Computed values

MgCd2O3 (space group Cmc21)
functional: CHGNet 0.3.0 (machine-learned potential)
average volume per atom: 15 Å³ per atom